When the band of the O-H stretch of hydrogen-bonded OH bonded to Si (mixed with the O-H stretch of weakly hydrogen-bonded OH bonded to Hf and Si; the lower in wavenumber of 2 such; one mode per cell) at the reacting site after the step O-HfCl3* + HCOOH → O-HfCl2(O2CH)* + HCl (earlier: HfCl4 binds at O-H and loses Cl as HCl) on SiO2(101) (α-cristobalite, 4.9 single silanols/nm²) (1.6 nm² supercell) is calculated with rev-vdW-DF2 (remark: such values missed their lab check in r2SCAN+rVV10; the product may have lower forms), the band position (harmonic approximation) is 3455 cm-1.

We ran PBEsol on the band of the Ga-O stretch of O bonded to Ga and W (one mode per cell) at the reacting site before the step O-WF5* + H2O → O-WF4(OH)* + HF (earlier: WF6 binds at O-H and loses F as HF) on amorphous InGaZnO4 with a surface OH density of 6.9 nm⁻² (1.2 nm² supercell) (remark: such values missed their lab check in r2SCAN+rVV10; one small patch, and a learned potential made the glass; less sure, as it couples to atoms that were held) and found that its band position (harmonic approximation) is 448 cm-1.

When the band of the rock of CH3 bonded to Al (the higher in wavenumber of 2 such; one mode per cell) at the reacting site after the step AlMe2(OiPr) → AlMe(OiPr)* + Me* on Ru(0001) with no preadsorbed species (1.0 nm² supercell) is calculated with r²SCAN+rVV10 (remark: such values missed their lab check in r2SCAN+rVV10; the product may have lower forms), the band position (harmonic approximation) is 663 cm-1 and the ν̃_harm with H replaced by ²H is 532 cm-1.

When the band of the symmetric N-C stretch of CH3 bonded to N (2 modes per cell) at the reacting site after the step Si-H* + HfCp(NMe2)3 → Si-Hf(C5H5)(NMe2)2* + HNMe2 on (2×1)-reconstructed Si(100) surface with each dimer atom capped by a single H (1.2 nm² supercell) is calculated with rev-vdW-DF2 (remark: the product may have lower forms), the intensity-weighted average harmonic wavenumber is 932 cm-1.

We ran r²SCAN+rVV10 on a loss peak (mostly the antisymmetric deformation of CH3 bonded to N) in the infrared difference spectrum (after less before, reacting groups only, field normal to the surface, 20 cm-1 line width) of the step NMe2* + H* → HNMe2 (earlier: HNMe2 dissociates at a bond to H) on Ir(111) with no preadsorbed species (1.0 nm² supercell) (remark: such values missed their lab check in r2SCAN+rVV10; the product may have lower forms) and found that its band position (harmonic approximation) is 1463 cm-1.

We ran RPBE at r²SCAN's lattice on the N_O–V_Sc pair in cubic Sc2O3 (No. 206) (charge +1, C1 symmetry, local vibrational mode: the highest of 2) (remark: its lab check passed, but had no case like this) and found that its harmonic wavenumber ν̃ is 1026 cm-1.

When the Mo_W–H_i pair in 2H-WS2 (No. 194) (2H polytype, at the measured lattice, charge -1, Cs symmetry, local vibrational mode: the highest of 4, mainly a stretch of S-H) is calculated with PBEsol (remark: rough, as the stretch pulls hard on its neighbours), the harmonic wavenumber ν̃ is 1376 cm-1.

When the band of the symmetric Mo-C stretch of CH3 bonded to three Mo (mixed with the rock of CH3 bonded to three Mo; one mode per cell) at the reacting site before the step Me* → CH2* + H* (earlier: Me is adsorbed alone) on Mo(110) with no preadsorbed species (1.1 nm² supercell) is calculated with rev-vdW-DF2 (remark: such values missed their lab check in r2SCAN+rVV10), the band position (harmonic approximation) is 391 cm-1.